Calculated properties

HSE06-D3(BJ)//r2SCAN+rVV10 gives the reaction C5H13O3Si* + H2O → C5H14O3Si + OH* at a full inhibitor layer of trimethoxy(propyl)silane (bound by Si(nPr)(OMe)3 + H* → SiC5H13O2* + CH4O; 2.0 per nm²) on amorphous WO3 with 4.1 × 10¹⁴ OH/cm² (model of W native oxide) (1.46 nm² surface unit cell) (remark: r2SCAN+rVV10 missed its lab check on layers' densities and losses; one patch of a glass that a learned potential made) a reaction energy (from the separated reactants to the adsorbed products) of -0.12 eV, a reaction energy (from the separated reactants to the separated products) of 0.86 eV and a desorption energy of the gaseous product of 0.99 eV. transition-state theory on optB88-vdW//r2SCAN+rVV10 gives the reaction [C6H5N]H* + Hf(NMe2)4 → [C6H5N]Hf(NMe2)3* + HNMe2 (Hf(NMe2)4 = tetrakis(dimethylamido)hafnium) at a full inhibitor layer of aniline (bound by aniline + OH* → C6H6N* + H2O; 4.6 per nm²), less one molecule per cell, on hydroxylated monoclinic HfO2(-111) surface with 2.3 terminal and 2.3 bridging OH groups per nm² (cell footprint 1.31 nm², gas pressure set to 10 Pa) (remark: not checked against measurements; from a constrained structure, not a true saddle; with estimated vibrations) a log10 of the rate constant of the reaction from the adsorbed state in s⁻¹ (250 °C) of -33.8. r2SCAN+rVV10 gives the reaction HfCl4 → HfCl3* + Cl* at a full inhibitor layer of aniline (bound by aniline → C6H6N* + ½ H2; 3.4 per nm²), less one molecule per cell, on bare WC(0001), ending in W (0.88 nm² cell) (remark: not checked against measurements; from a constrained structure, not a true saddle; the layer has a lower form) a transition-state energy (relative to the separated reactants) of -2.41 eV. transition-state theory on rev-vdW-DF2//r2SCAN+rVV10 predicts that MoO2Cl2 adsorbed on a full inhibitor layer of acetic acid (bound by AcOH → C2H3O2* + ½ H2; 6.7 per nm²), less one molecule per cell, on bare Cu(111) surface (cell footprint 1.48 nm², gas pressure set to 10 Pa) (remark: not checked against measurements; a small barrier may precede the bound state; the inhibitors move aside, over an unknown barrier; with estimated vibrations) has a log10 of the equilibrium fractional coverage by the intact molecule, ignoring reactions (400 °C) of -6.8. transition-state theory on rev-vdW-DF2//r2SCAN+rVV10 gives the reaction Ru(PhEt)(Et-chd) → Ru(PhEt)* + Et-chd (Ru(PhEt)(Et-chd) = (1-ethyl-1,4-cyclohexadiene)(ethylbenzene)ruthenium) on Si(100)-(2×1) with Cl-Si-Si-Cl surface dimers (one Cl per dimer atom) (cell footprint 1.18 nm², gas pressure set to 10 Pa) (remark: this method missed its lab check on sticking probabilities; a lower path may exist; a spin crossing wasn't calculated; an electron probably moves on adsorption; crowded by its periodic images) a log10 of the net rate per site in s⁻¹, ignoring competing reactions (150 °C) of -18.0, a log10 of the net rate per site in s⁻¹, ignoring competing reactions (250 °C) of -14.7, a log10 of the net rate per site in s⁻¹, ignoring competing reactions (350 °C) of -12.3 and a log10 of the net rate per site in s⁻¹, ignoring competing reactions (450 °C) of -10.6. RPBE//r2SCAN+rVV10 gives the reaction Ru(acac)2(CO)2 → Ru(acac)(CO)2* + acac* (Ru(acac)2(CO)2 = bis(acetylacetonato)dicarbonylruthenium) on pristine TiN(100) (1.78 nm² surface unit cell) (remark: not checked against measurements) a reaction energy (from the separated reactants to the adsorbed products) of -0.77 eV. transition-state theory on HSE06-D3(BJ)//r2SCAN+rVV10 predicts that the reaction Mo(CO)5* + H2 → Mo(CO)4(H2)* + CO on methylated amorphous SiO2 (a model of SiOCH), with 2.8 Si-CH3 and 1.4 OH per nm², carrying the product of Mo(CO)6 → Mo(CO)5* + CO (1.45 nm² cell, gas at 10 Pa) (remark: not checked against measurements; one patch of a glass that a learned potential made; the ligand could probably leave far faster unaided; the slab may have a lower form) has a log10 of the rate constant of the reaction from the adsorbed state in s⁻¹ (250 °C) of 1.3. rev-vdW-DF2//r2SCAN+rVV10 gives the reaction MoCl5 → MoCl4* + Cl* at a full inhibitor layer of 3-hexyne (bound by hexyne + H* → C6H11*; 2.8 per nm²), less one molecule per cell, on wurtzite CoO(0001) with 5.7 bridging OH per nm² (a model of cobalt's native oxide) (1.40 nm² cell) (remark: not checked against measurements; this method nearly closes the oxide's gap) a transition-state energy (relative to the separated reactants) of -2.48 eV, an activation barrier (from the adsorbed state) of 0.03 eV and a shift of the transition-state energy by the inhibitor (inhibited less uninhibited surface, each at its best site) of 1.25 eV.